Computed values

[r2SCAN+rVV10] Ag2ZnCl4 (space group I-42m) (remark: without LO-TO splitting): top zone-centre optical mode = 292 cm-1
[r2SCAN] YTcRhB2 (space group Fdd2): formation energy from the elements = -0.61 eV/atom
[r2SCAN+rVV10] CaMgSi (space group F-43m): net magnetic moment μ = 0.00 μ_B/atom
[r2SCAN+rVV10] PrAgBr4 (space group P3): formation energy from the elements = -1.57 eV/atom
[r2SCAN] Ba3AsN (space group P63/mmc): electron effective mass = 0.45 m0
[PBEsol, from the Fermi surface] Li5Pt4 (space group P-3m1): average Drude plasma frequency = 6.39 eV
[r2SCAN] CsRb2LuF6 (space group P21/c): average volume per atom = 21.1 Å³ per atom
[r2SCAN+U+rVV10, averaged at 300 K] NaMnCrBr6 (space group P312): mean hole effective mass m_h* = 2.81 m0